First-principles data

formula  symmetry  method  heat of formation [eV per atom]  expt.
LiPt₂  No. 194  DFT (PBE)  -0.38  -
CuAlSeS  I212121  r2SCAN+rVV10  -0.84  -
Mo₂SbS₂  No. 11  DFT (r2SCAN)  -0.61  -
ScWReO₈  No. 156  rev-vdW-DF2  -2.37  -
Ca₂HfTiSb₂  No. 115  DFT (r2SCAN)  -0.80  -
ScPS  No. 64  DFT (r2SCAN)  -1.57  -
ScNi₄Zn₂  No. 136  DFT (r2SCAN)  -0.24  -
BaUO4  R-3m  DFT (r2SCAN)  -3.37  BaUO4 (Pbcm): formation enthalpy = -1997.1 kJ/mol, or -3.4498 eV/atom
Al₃BO₆  No. 4  DFT-LDA  -3.24  -
Ca₂CuAsF₂  No. 194  DFT (r2SCAN)  -2.50  -
Au₂Cd₂Pb  No. 139  DFT (r2SCAN)  -0.08  -
MgIrGa  No. 62  DFT (PBEsol)  -0.42  -
PdTlPb  No. 69  DFT (r2SCAN)  -0.19  -
scheelite-type HfSiO4  I41/a  DFT (r2SCAN)  -3.40  HfSiO4 (hafnon (zircon structure), I41/amd): formation enthalpy = -2050.6 kJ/mol (298 K, drop solution calorimetry)
NaGaCl₂  No. 63  r2SCAN+rVV10  -1.44  -
BaPd  No. 63  DFT (PBE)  -0.56  -
betaII-lithium zinc silicate  -  DFT (r2SCAN)  -2.50  -
Mg₄O₃Cl₂  No. 164  DFT (r2SCAN)  -2.54  -
SrCdSnS₄  No. 82  DFT (r2SCAN)  -1.12  -
gadolinium oxychloride (GdOCl)  No. 166  DFT (r2SCAN)  -3.36  GdOCl (tetragonal, P4/nmm): formation enthalpy = -983.7 kJ/mol (298 K)
Ba₂ScNbO₆  No. 123  DFT (r2SCAN)  -3.37  -
NdMgNiSb2  Pmm2  DFT (r2SCAN)  -0.72  -
Sr₂LaCu₄  No. 166  DFT (PBE)  -0.16  -
Ru₄SiAs  No. 11  DFT (PBE)  -0.22  -
BaGaGeH  No. 156  DFT (r2SCAN)  -0.62  -
AlGe₁₄VO₃₂  No. 65  r2SCAN+rVV10  -2.02  -
ZrOsGe  P-62m  DFT (r2SCAN)  -0.69  -
LaScMg2  Fm-3m  DFT (r2SCAN)  -0.07  -
Cu₂GeI₄  No. 10  optB86b-vdW  -0.20  -
Au₃InBi  No. 164  r2SCAN+rVV10  -0.06  -
TiSnO₄  No. 109  DFT (r2SCAN)  -2.56  -
Bi(IO₃)₂Cl  No. 5  vdW-DF3-opt2  -0.63  -